With r²SCAN+rVV10, we obtain for AuMe3(PMe3) adsorbed on α-cristobalite SiO2(101) with 4.9 single silanols per nm² (not dissociated, surface concentration 0.61E14 cm-2) a closest-contact distance between adsorbate C and surface H atoms not bonded to each other of 2.12 Å and a largest Au-P bond length change, adsorbed minus free molecule of 0.016 Å.
Calculations on CO2 adsorbed on Si(100)-(2×1), with one H on each dimer atom (coverage 0.85 per nm², intact) with r²SCAN+rVV10 (remark: at best metastable, as a reacted form is lower in r2SCAN+rVV10) yield a closest-contact distance between adsorbate C and surface H atoms not bonded to each other of 2.72 Å and a largest C-O bond length change, adsorbed minus free molecule of 0.002 Å.